DFT results

Compound & Theory & Nearest-neighbour B_ads–W_surf distance [Å] & Nearest-neighbour H_ads–W_surf distance [Å] & Nearest-neighbour Br_ads–W_surf distance [Å] & Longest B-H bond length in the adsorbate [Å] & Intramolecular B–Br bond length of the adsorbed species [Å] \\
\hline
BH2Br/W(110) adsorption system & rev-vdW-DF2 & 2.27 & 1.97 & 2.69 & 1.29 & 2.07 \\